Computed values

HISS gives the (010) surface of Cd5SSe2Te2 (No. 8) (4.4 Å thick) a CBM depth below vacuum of 3.3 eV. DFT-r2SCAN predicts that In4Cu4Bi3Sb (P-43m) (remark: doubtful) has a density of states within about 0.4 eV of the Fermi energy of 0.489 states/eV per atom. DFT-PBEsol gives a W_V center in pseudolyonsite (copper(II) orthovanadate) (1-in-4 replacement) (remark: not the ground state) a density of states within about 0.4 eV of the Fermi energy of 0.288 states/eV per atom, an electron spin polarization in an energy window around E_F of -52.34 %, a cell spin magnetic moment of 4.969 Bohr magnetons and a largest local spin magnetic moment μ_spin of 0.558 Bohr magnetons. DFT (LDA) predicts that a (100) surface slab of indium phosphide (InP) (slab thickness of about 14 Å) has a calculated minimum direct band gap of 0.933 eV.